Q: What does r2SCAN+rVV10 give for Rb$_{3}$S$_{8}$Sm$_{3}$U in R$\bar{3}$m?
A: The sizes of spin moments without 4f moments (with spin-orbit coupling, U) is 1.77 μB.

Task: estimate the r2SCAN+rVV10 result for Cs$_{3}$Er$_{2}$NpS$_{6}$ in C2/m.
Answer: sizes of spin moments without 4f moments (with spin-orbit coupling, Np) 3.49 μB